When Pr5Ge3C in P63/mcm is calculated with DFT-r2SCAN, the plasma energy is 1.57 eV, the Fermi-surface rms average of vF is 1.55 ×10⁵ m/s, the product of resistivity and mean free path is 34.9 ×10⁻¹⁶ Ω m², the lowest free-carrier plasma energy is 0.96 eV, the largest principal plasma frequency is 2.35 eV and the figure of merit ρλ along the optimal transport axis is 15.9 ×10⁻¹⁶ Ω m².

When Cd3BaBr8 in R-3m, no. 166 is calculated with r2SCAN+rVV10, the valence-band separation Ev1 − Ev2 is 0.00 eV.

We ran DFT-r2SCAN on InAg2Sr2 in P4/mbm, no. 127 and found that its Sr 4d contribution to N(EF) in states per eV per Sr atom is 0.55, its Ag 4d contribution to N(EF) in states per eV per Ag atom is 0.033, its In 5s contribution to N(EF) in states per eV per In atom is 0.035 and its In 5p contribution to N(EF) in states per eV per In atom is 0.99.

When AlMn4Mo in F-43m, no. 216 is calculated with DFT-r2SCAN, the lightness (L*) is 81, the color coordinate a* is -1, the b* is 2 and the chroma C* is 3.